r2SCAN ΔSCF on r2SCAN+rVV10 geometries run on bare m-ZrO2(-111) surface, surface Zr atom (bonded to 6 O, and to C of the adsorbate; 1.4 Å below the adsorbate-free surface's top heavy atom) beside intact adsorbed Ru(EtCp)2, coverage 0.75 × 10¹⁴ cm⁻² (remark: its lab check passed, but had no case like this; its calibration, in a metal, may not carry over; less sure for a transition metal in a compound) finished: Zr 3d5/2 core-level binding energy (CLBE, from the surface's pre-adsorption vacuum level, aligned to one measured peak) = 186.73 eV